DFT results

DFT (r2SCAN) predicts that VWO₄ (space group #26) (constrained to the TiVO₄ lattice) has a magnetic moment of 0.34 μB/atom.
DFT (r2SCAN) gives La₂Pd₄GaAl₃ (space group #115) (under uniaxial strain of -3.6% in the [001] direction) a V/N of 19.6 Å3/atom.